Calculated properties

Mo(110) (clean surface), surface Mo atom (bonded to 10 Mo, and to 3 C of the adsorbate; 0.1 Å above the adsorbate-free surface's top heavy atom) beside intact adsorbed acetylacetone (enol), at a coverage of 0.89/nm² by RPBE ΔSCF on r2SCAN+rVV10 geometries (remark: its lab check passed, but had no case like this) => Fermi-referenced Mo 3d5/2 XPS binding energy calibrated to a single measured peak 227.79 eV, Mo 3d5/2 chemical shift referenced to the substrate's own Mo 3d5/2 line -0.11 eV